According to HISS, FeCoSi [Pnma] has a magnetic moment of 1.27 μB/atom. According to HSE12, PtCo6Ge4 [P3m1, no. 156] has a magnetic moment of 0.93 μB/atom. At the AM05 level, Ni5Pd3 [P4/mmm, no. 123] shows a magnetic moment of 0.55 μB/atom. According to MS2, TiCoGe [P-62m] (at 2.5 GPa) has a magnetic moment of 0.32 μB/atom.